Simulation summary

HSE06 predicts that Mn<sub>2</sub>S<sub>4</sub>Sr (Fdd2, #43) has a calculated band gap E<sub>g</sub> of 1.0 eV.

r2SCAN gives GdO<sub>4</sub>V (P4/nbm, #125) a net spin moment of 0.0 μ_B/atom.

r2SCAN+rVV10 gives Cs3K3Te2Se4 (P-62m) a K quadrupolar coupling magnitude of 0.944 MHz, a K NQR frequency ν<sub>NQR</sub> (highest line) of 0.472 MHz, an EFG tensor eigenvalue V<sub>zz</sub> for Te of 87.4 ×10²¹ V/m², a quadrupole asymmetry parameter for tellurium of 0.00, an EFG tensor eigenvalue V<sub>zz</sub> for Se of 61.9 ×10²¹ V/m² and a quadrupole asymmetry parameter for selenium of 0.00.

r2SCAN+rVV10 predicts that LaCuBi2 (P4/nmm) has an average volume per atom of 26 Å^3/atom.